Computed values

Calculations on Ta4Mo3 (space group C2/m) (+1% biaxial strain in the (001) plane) with GGA-PBEsol yield an average DOS within approximately ±0.2 eV of the Fermi level of 0.692 states/eV per atom, a strain energy per atom of 3.905 meV/atom and a half-trace of the in-plane stress tensor (compression negative) of 3.848 GPa.
With rSCAN, we obtain for Nb3WMo4 (space group P4/mmm) an average DOS within approximately ±0.2 eV of the Fermi level of 0.508 states/eV per atom.
Calculations on AgNi2VS4 (space group P-42m, no. 111) (+2% biaxial strain parallel to (001), zero out-of-plane strain) with v2-sregTM (remark: doubtful: the average over energy may be far from the value at the Fermi level itself, and can even change the other way) yield an average DOS within approximately ±0.2 eV of the Fermi level of 0.577 states/eV per atom.
Calculations on Sc5Ag4Sn (space group P4/mmm, no. 123) with r2SCAN meta-GGA yield an average DOS within approximately ±0.2 eV of the Fermi level of 0.781 states/eV per atom.
With rev-vdW-DF2, we obtain for Ti2ReS3Se3 (space group Cm, no. 8) (fixed Hf2ReS3Se3 cell) an average DOS within approximately ±0.2 eV of the Fermi level of 0.330 states/eV per atom.
Calculations on MgCrMn2B4 (space group Pmmm) with r2SCAN meta-GGA yield an average DOS within approximately ±0.2 eV of the Fermi level of 0.337 states/eV per atom.
Calculations on orthorhombic NiGe (space group Pnma, no. 62) (-1.5% [001] uniaxial strain) with GGA-PBEsol yield an average DOS within approximately ±0.2 eV of the Fermi level of 0.266 states/eV per atom, a strain energy per atom of 1.336 meV/atom and a uniaxial stress σ (positive in tension) of -1.996 GPa.
Calculations on Y2Mn2Ga2B (space group C2/m) with GGA-PBEsol yield an average DOS within approximately ±0.2 eV of the Fermi level of 0.602 states/eV per atom.